Within r2SCAN with HSE06 band edges, a Mg dopant on a Na site (Mg<sub>Na</sub>) in Rb<sub>2</sub>Na<sub>3</sub>ReO<sub>6</sub> in C2/m, monoclinic (4h site at (0, 0.17, 0.5)) (remark: further charges may be stable) is found to have a unpaired electrons (charge +1) of 0.00 and a unpaired electrons (charge 0) of 1.
A vacancy on the Ag sublattice (V<sub>Ag</sub>) in disilver trioxide in Fdd2, orthorhombic was studied in r2SCAN with HSE06 band edges, where its unpaired electrons (charge +2) equals 1, its unpaired electrons (charge +1) equals 0.00 and its unpaired electrons (charge -1) equals 0.00.
Within r2SCAN with HSE06 band edges, a N dopant on an O site (N<sub>O</sub>) in BaSc<sub>2</sub>Si<sub>3</sub>O<sub>10</sub> in P2<sub>1</sub>/m, monoclinic (4f site at (0.46, 0.14, 0.17)) (remark: further charges may be stable) is found to have a unpaired electrons (charge 0) of 1 and a unpaired electrons (charge -1) of 0.00.
Within r2SCAN with HSE06 band edges, Th on Na's site in K3NaTh2O6 in C2/c is found to have a unpaired electrons (charge +3) of 0.00, a unpaired electrons (charge +2) of 1, a unpaired electrons (charge +1) of 2, a unpaired electrons (charge 0) of 3 and a unpaired electrons (charge -1) of 2.
A S-on-Si antisite defect (S<sub>Si</sub>) in Ge<sub>2</sub>SiS<sub>4</sub> in P2<sub>1</sub>/c, monoclinic was studied in r2SCAN+rVV10 with HSE06 band edges, where its unpaired electrons (charge +2) equals 0.00, its unpaired electrons (charge 0) equals 0.00, its unpaired electrons (charge -1) equals 1 and its unpaired electrons (charge -2) equals 0.00.
Within r2SCAN with HSE06 band edges, Se vacancy in CoPSe in Pbca is found to have a unpaired electrons (charge +2) of 0.00 and a unpaired electrons (charge +1) of 1.
Within r2SCAN with HSE06 band edges, a Li dopant on a Mg site (Li<sub>Mg</sub>) in Mg<sub>2</sub>HgS<sub>3</sub> in Fdd2, orthorhombic (site 16b, x/a = 0.0, y/b = 0.17, z/c = 0.5) is found to have a unpaired electrons (charge +1) of 0.00, a unpaired electrons (charge 0) of 1 and a unpaired electrons (charge -1) of 0.00.
A vacancy on the N sublattice (V<sub>N</sub>) in Zn<sub>2</sub>GeSiN<sub>4</sub> in I-4, tetragonal was studied in r2SCAN with HSE06 band edges, where its unpaired electrons (charge +3) equals 0.00, its unpaired electrons (charge +2) equals 1, its unpaired electrons (charge +1) equals 0.00, its unpaired electrons (charge 0) equals 1 and its unpaired electrons (charge -1) equals 0.00.
A Be-on-Ge antisite defect (Be<sub>Ge</sub>) in chalcopyrite BeGeP<sub>2</sub> was studied in r2SCAN with HSE06 band edges (remark: further charges may be stable), where its unpaired electrons (charge -1) equals 1 and its unpaired electrons (charge -2) equals 0.00.
Within r2SCAN with HSE06 band edges, Eu on Sc's site in ScAlO3 perovskite in Pnma is found to have a unpaired electrons (charge +1) of 5, a unpaired electrons (charge 0) of 6 and a unpaired electrons (charge -1) of 7.
Within r2SCAN with HSE06 band edges, oxygen-site chlorine (Cl_O) in monoclinic AgSnO(PO4) in No. 15 (4e site (0, 0.08, 0.25)) (remark: further charges may be stable) is found to have a unpaired electrons (charge +1) of 0.00 and a unpaired electrons (charge 0) of 1.
A Ga-on-Ag antisite defect (Ga<sub>Ag</sub>) in Ag<sub>2</sub>Ga<sub>2</sub>Se<sub>3</sub>S in C2, monoclinic was studied in r2SCAN with HSE06 band edges (remark: further charges may be stable), where its unpaired electrons (charge +2) equals 0.00, its unpaired electrons (charge +1) equals 1 and its unpaired electrons (charge 0) equals 0.00.
Within r2SCAN with HSE06 band edges, a Sb dopant on a Sn site (Sb<sub>Sn</sub>) in MgBeSn<sub>2</sub>P<sub>4</sub> in I-4, tetragonal (site 2b, x/a = 0, y/b = 0, z/c = 0.5) is found to have a unpaired electrons (charge +1) of 0.00 and a unpaired electrons (charge 0) of 1.
Within r2SCAN with HSE06 band edges, Te on Sb's site in BaSb2B2O7 in R32 is found to have a unpaired electrons (charge +1) of 0.00, a unpaired electrons (charge 0) of 1 and a unpaired electrons (charge -1) of 0.00.
A F dopant on an O site (F<sub>O</sub>) in Ca<sub>2</sub>BiVO<sub>6</sub> in Cmc2<sub>1</sub>, orthorhombic (site 8b, x/a = 0.15, y/b = 0.5, z/c = 0.75) was studied in r2SCAN with HSE06 band edges (remark: further charges may be stable), where its unpaired electrons (charge +1) equals 0.00 and its unpaired electrons (charge 0) equals 1.
Within r2SCAN+rVV10 with HSE06 band edges, the S self-interstitial (S<sub>i</sub>) in cadmium(II) sulfide in P6<sub>3</sub>mc, hexagonal is found to have a unpaired electrons (charge +2) of 0.00, a unpaired electrons (charge +1) of 1 and a unpaired electrons (charge 0) of 0.00.
Within r2SCAN with HSE06 band edges, a Se dopant on a Br site (Se<sub>Br</sub>) in Li<sub>2</sub>MgBr<sub>4</sub> in Cmmm, orthorhombic (crystallographic position 4j, x/a = 0, y/b = 0.26, z/c = 0.5) is found to have a unpaired electrons (charge +3) of 0.00, a unpaired electrons (charge +1) of 0.00, a unpaired electrons (charge 0) of 1 and a unpaired electrons (charge -1) of 0.00.
A vacancy on the Ga sublattice (V<sub>Ga</sub>) in Mg<sub>2</sub>GaPN<sub>4</sub> in Pmn2<sub>1</sub>, orthorhombic was studied in r2SCAN with HSE06 band edges, where its unpaired electrons (charge -1) equals 2, its unpaired electrons (charge -2) equals 1 and its unpaired electrons (charge -3) equals 0.00.
A Hf-on-Ca antisite defect (Hf<sub>Ca</sub>) in Ca<sub>2</sub>Al<sub>2</sub>Hf<sub>2</sub>O<sub>9</sub> in Pbcn, orthorhombic was studied in r2SCAN with HSE06 band edges, where its unpaired electrons (charge +2) equals 0.00, its unpaired electrons (charge +1) equals 1, its unpaired electrons (charge 0) equals 0.00, its unpaired electrons (charge -1) equals 1 and its unpaired electrons (charge -2) equals 0.00.
Within r2SCAN+rVV10 with HSE06 band edges, the As self-interstitial (As<sub>i</sub>) in SbAs<sub>3</sub>Se<sub>6</sub> in P2<sub>1</sub>/m, monoclinic (remark: further charges may be stable) is found to have a unpaired electrons (charge +3) of 0.00, a unpaired electrons (charge +2) of 1 and a unpaired electrons (charge +1) of 0.00.
N on Si's site in Si2ON2 in Cmc21 was studied in r2SCAN with HSE06 band edges, where its unpaired electrons (charge +1) equals 0.00, its unpaired electrons (charge 0) equals 1, its unpaired electrons (charge -1) equals 0.00, its unpaired electrons (charge -2) equals 1 and its unpaired electrons (charge -3) equals 0.00.
Within r2SCAN+rVV10 with HSE06 band edges, a Li dopant on a Cd site (Li<sub>Cd</sub>) in ordered Mg<sub>0.5</sub>Cd<sub>0.5</sub>Te in P3m1, trigonal (remark: further charges may be stable) is found to have a unpaired electrons (charge 0) of 1 and a unpaired electrons (charge -1) of 0.00.
B on Si's site in CaAlSiO4F in C2/c was studied in r2SCAN with HSE06 band edges (remark: further charges may be stable), where its unpaired electrons (charge 0) equals 1 and its unpaired electrons (charge -1) equals 0.00.
N vacancy in C16H8F4N2S2 in P21/c was studied in r2SCAN+rVV10 with HSE06 band edges, where its unpaired electrons (charge +1) equals 0.00, its unpaired electrons (charge 0) equals 1 and its unpaired electrons (charge -1) equals 0.00.
Within r2SCAN with HSE06 band edges, V vacancy in BiZn2VO6 in P-1 is found to have a unpaired electrons (charge -3) of 0.00 and a unpaired electrons (charge -5) of 0.00.
A N dopant on a S site (N<sub>S</sub>) in Cu<sub>2</sub>Al<sub>2</sub>Se<sub>3</sub>S in C2, monoclinic was studied in r2SCAN with HSE06 band edges (remark: further charges may be stable), where its unpaired electrons (charge 0) equals 1 and its unpaired electrons (charge -1) equals 0.00.
A vacancy on the Al sublattice (V<sub>Al</sub>) in CdAlSbS in R3m, rhombohedral was studied in r2SCAN+rVV10 with HSE06 band edges (remark: further charges may be stable), where its unpaired electrons (charge +1) equals 0.00, its unpaired electrons (charge -1) equals 0.00 and its unpaired electrons (charge -2) equals 1.
Within r2SCAN with HSE06 band edges, a vacancy on the Sr sublattice (V<sub>Sr</sub>) in strontium titanium oxide in P4mm, tetragonal (remark: By its imaginary polar vibration the perfect crystal would distort at 0 K, and these numbers are for the undistorted form) is found to have a unpaired electrons (charge +2) of 0.00, a unpaired electrons (charge +1) of 1, a unpaired electrons (charge 0) of 0.00 and a unpaired electrons (charge -2) of 0.00.
Within r2SCAN with HSE06 band edges, Al vacancy in Ag2Al2Se3S in C2 is found to have a unpaired electrons (charge +3) of 0.00, a unpaired electrons (charge +2) of 1, a unpaired electrons (charge +1) of 0.00, a unpaired electrons (charge 0) of 1, a unpaired electrons (charge -1) of 0.00 and a unpaired electrons (charge -2) of 1.
Within r2SCAN+rVV10 with HSE06 band edges, a Mg dopant on a Li site (Mg<sub>Li</sub>) in Rb<sub>5</sub>LiO<sub>2</sub>Te in P4/mmm, tetragonal is found to have a unpaired electrons (charge +1) of 0.00 and a unpaired electrons (charge 0) of 1.
Within r2SCAN with HSE06 band edges, F on Te's site in Be5Te3Se2 in I-4m2 (site 4f at 0 0.5 0.64) is found to have a unpaired electrons (charge +1) of 0.00, a unpaired electrons (charge 0) of 1 and a unpaired electrons (charge -1) of 0.00.
A Te dopant on an As site (Te<sub>As</sub>) in MgAs<sub>4</sub> in P4<sub>1</sub>2<sub>1</sub>2, tetragonal (site 8b, x/a = 0.02, y/b = 0.9, z/c = 0.13) was studied in r2SCAN with HSE06 band edges (remark: further charges may be stable), where its unpaired electrons (charge +1) equals 0.00 and its unpaired electrons (charge 0) equals 1.